Simulation summary

We ran optB86b-vdW on Co3Ag2PdSb6 (R-3) (remark: doubtful: it includes the strain energy of another functional's geometry) and found that its formation energy referenced to the P-3m1 phases of CoPdSb2 and CoAgSb2 is 7.150 meV atom⁻¹.